DFT results

Q: What does PET-MAD-S 1.6+D3(BJ) (machine-learned potential) give for Bi₂CsLiNa₄ in P3m1?
A: The G_H is 8.70 GPa, the VRH-averaged elastic modulus E is 21.75 GPa, the C11 is 33.18 GPa, the C12 is 13.91 GPa, the C13 is 2.30 GPa and the C33 is 29.45 GPa.

Q: What does PET-MAD-S 1.6 (machine-learned potential) give for AgCl₇Rb₂ in C2/m?
A: The G_H is 5.64 GPa, the VRH-averaged elastic modulus E is 14.84 GPa, the ν_VRH is 0.316, the polycrystalline P-wave velocity is 2.708 km/s, the speed of sound (shear waves, polycrystal) is 1.406 km/s and the Θ_D (elastic) is 149.7 K.

Q: What does MACE-MPA-0 (machine-learned potential) give for AlOSr₃ in Pm-3m?
A: The G_H is 29.12 GPa, the VRH-averaged elastic modulus E is 69.97 GPa, the C11 is 65.57 GPa, the C12 is 25.84 GPa, the C44 is 37.62 GPa and the highest phonon frequency at q = 0 for the cell used in the calculation is 207.6 cm-1.

Task: estimate the PET-OMat-S (machine-learned potential) result for Nb₄RhTa₃ in P4/mmm.
Answer: G_H 34.81 GPa, VRH-averaged elastic modulus E 98.31 GPa, C11 236.4 GPa, C12 171.9 GPa, C13 152.7 GPa and C33 250.8 GPa

Q: What does PET-MAD-S 1.6+D3(BJ) (machine-learned potential) give for CaSe₂Sn in P4/mmm?
A: The G_H is 30.36 GPa, the VRH-averaged elastic modulus E is 76.90 GPa, the C11 is 93.86 GPa, the C12 is 50.17 GPa, the C13 is 19.92 GPa and the C33 is 125.9 GPa.

Q: What does r2SCAN give for Fe₃SiW₂ in P6₃/mmc (remark: doubtful)?
A: The G_H is 135.9 GPa, the VRH-averaged elastic modulus E is 342.7 GPa, the C11 is 443.6 GPa, the C12 is 153.4 GPa, the C13 is 133.2 GPa and the C33 is 419.2 GPa.

Q: What does SevenNet-l3i5 (machine-learned potential) give for CoGeMo in Pnma?
A: The G_H is 55.23 GPa, the VRH-averaged elastic modulus E is 152.2 GPa, the ν_VRH is 0.378, the polycrystalline P-wave velocity is 5.498 km/s, the speed of sound (shear waves, polycrystal) is 2.433 km/s and the Θ_D (elastic) is 343.4 K.

Q: What does r2SCAN give for Hg₂SSe in Cm?
A: The G_H is 13.46 GPa, the VRH-averaged elastic modulus E is 37.22 GPa, the highest phonon frequency at q = 0 for the cell used in the calculation is 255.8 cm-1, the excess enthalpy over a mechanical mixture of P63mc HgSe and P63mc HgS is 5.242 meV per atom, the ν_VRH is 0.382 and the polycrystalline P-wave velocity is 3.039 km/s.

Q: What does PET-OMat-S (machine-learned potential) give for As₄Ga₃In₃P₂ in Pm?
A: The G_H is 32.17 GPa, the VRH-averaged elastic modulus E is 81.21 GPa, the highest phonon frequency at q = 0 for the cell used in the calculation is 315.1 cm-1, the excess enthalpy over a mechanical mixture of Pm In₃PAs₂ and Pm Ga₃PAs₂ is 20.59 meV per atom, the ν_VRH is 0.262 and the H_V (empirical estimate) is 4.857 GPa.

Task: estimate the SevenNet-l3i5 (machine-learned potential) result for MoRu3 in P63/mmc.
Answer: G_H 74.19 GPa, VRH-averaged elastic modulus E 205.9 GPa, C11 399.9 GPa, C12 260.5 GPa, C13 234.2 GPa and C33 487.0 GPa

Task: estimate the PET-MAD-S 1.6 (machine-learned potential) result for Mo₅Nb₂Ti₂ in Immm.
Answer: G_H 54.53 GPa, VRH-averaged elastic modulus E 146.2 GPa, highest phonon frequency at q = 0 for the cell used in the calculation 251.5 cm-1, excess enthalpy over a mechanical mixture of I4/mmm Nb₄Mo₅ and I4/mmm Ti₄Mo₅ -13.50 meV per atom, ν_VRH 0.340 and polycrystalline P-wave velocity 5.126 km/s

Task: estimate the PET-OMat-S (machine-learned potential) result for CdGa₃Pd₈ in P1.
Answer: G_H 31.31 GPa, VRH-averaged elastic modulus E 86.84 GPa, highest phonon frequency at q = 0 for the cell used in the calculation 210.3 cm-1, excess enthalpy over a mechanical mixture of C2/m Pd₂Cd and C2/m Pd₂Ga -0.865 meV per atom, ν_VRH 0.387 and polycrystalline P-wave velocity 4.040 km/s

Task: estimate the PBEsol result for Ga₂In₂S₃Se₃ in R3.
Answer: G_H 18.31 GPa, VRH-averaged elastic modulus E 50.70 GPa, C11 116.0 GPa, C12 73.17 GPa and C13 44.58 GPa

Q: What does rigid-ion Morse (force field) give for BaMg₃O₆Sr₂ in C2?
A: The G_H is 23.21 GPa, the VRH-averaged elastic modulus E is 62.72 GPa, the highest phonon frequency at q = 0 for the cell used in the calculation is 685.6 cm-1, the excess enthalpy over a mechanical mixture of P3121 BaMgO₂ and P3121 SrMgO₂ is -0.410 meV per atom, the ν_VRH is 0.351 and the polycrystalline P-wave velocity is 4.957 km/s.

Q: What does PET-MAD-S 1.6 (machine-learned potential) give for Na8Mo2N4S3O in P1?
A: The G_H is 14.46 GPa, the VRH-averaged elastic modulus E is 37.71 GPa, the highest phonon frequency at q = 0 for the cell used in the calculation is 945.2 cm-1, the ν_VRH is 0.304, the polycrystalline P-wave velocity is 4.412 km/s and the speed of sound (shear waves, polycrystal) is 2.343 km/s.

Q: What does MACE-MPA-0+D3(BJ) (machine-learned potential) give for S₃SeTe₅Y₆ in Cm?
A: The G_H is 11.18 GPa, the VRH-averaged elastic modulus E is 29.14 GPa, the highest phonon frequency at q = 0 for the cell used in the calculation is 267.7 cm-1, the excess enthalpy over a mechanical mixture of R3m Y₂SSe₂ and R3m Y₂STe₂ is 11.54 meV per atom and the ν_VRH is 0.303.